DFT results

compound; space group; case; theory; calculated electronic band gap [eV]
Rh3Sb; P6_3/mmc, no. 194; -; PBEsol+DMFT; 0.0
BaRaSe2; P4/mmm; 1 + 1 superlattice; HSE06; 2.9